First-principles data

| compound | case | method | remark | d_Si-O (new bond, product state) [Å] | d_Si-Hf (new bond, product state) [Å] |
|---|---|---|---|---|---|
| amorphous HfO2 with 6.7 OH per nm² | reaction Si2H6 → SiH3* + SiH3*, 1.19 nm² cell | r2SCAN+rVV10 | one patch of a glass that a learned potential made; other bonds change too | 1.63 | 2.89 |